Simulation summary

crystal & space group & system & theory & remark & ionization potential [eV] \\
\hline
GeP & R-3m & sheet, 2 layers & optB86b-vdW & - & 5.35 \\
scandium aluminum nitride ScAlN2 & - & (001) film, around 8 Å thick, {100} surface in the parent cubic setting, substitutional Ga on the outermost Sc sites & HSE06 & - & 5.24 \\
I6 Li2 Se1 & R-3, #148 & sheet, 2-layer stack & HSE06+D3 & - & 6.95 \\
Cu2 S3 Si1(100) slab & Cmc2_1, #36 & 5.4 Å thick film & mBEEF & - & 5.46 \\
As2 Ga1 In5 Sb4(100) slab & C2, #5 & 20.1 Å thick film & HISS & - & 5.06 \\
Pb3Sn2S2Se3 & R3m & (11-20) surface, 8.4 Å film & MS0 & doubtful: the cells may differ in a second way, such as a distortion that only some of them made, so their differences needn't come from the stated change & 4.56 \\
RbBi2Br7 & P-1 & (110) surface, 12.7 Å film & HSE06 & - & 6.21 \\
europium aluminum germanide EuAl2Ge2 & P-3m1, #164 & (11-20) face, 8.4 Å thick film & HSE12 & - & 3.72 \\